ordered Mg$_{0.75}$Zn$_{0.25}$O (space group Pmmm)
functional: PET-OMAD-S+D3(BJ) (machine-learned potential)
cell volume per atom: 9 Å³/atom

CdHgSeTe (space group P3m1)
functional: HSE06
calculated lowest direct bandgap: 0.315 eV